DFT results

With r2SCAN+rVV10, we obtain for C6H4N6 (space group P21/c) a mean Bader charge on carbon atoms of 0.12 e, a mean Bader charge on hydrogen atoms of 0.07 e and a mean Bader charge on nitrogen atoms of -0.17 e. With r2SCAN meta-GGA, we obtain for K4(H6TeO6)(P4O12)·2H2O (space group C2/c) an average Bader volume per K atom of 20.1 Å3, an average Bader volume per H atom of 1.8 Å3, an average Bader volume per P atom of 2.9 Å3, an average Bader volume per Te atom of 8.4 Å3 and an average Bader volume per O atom of 17.3 Å3. Calculations on magnesium antimonide (MgSb) (space group #62) with r2SCAN+rVV10 yield an average interband contribution to Im(ε) in the 800–2500 nm range of 1.8. Calculations on titanium vanadium selenide (TiV2Se4) (space group #43) with r2SCAN meta-GGA yield an atomic volume of 20.1 A^3/atom.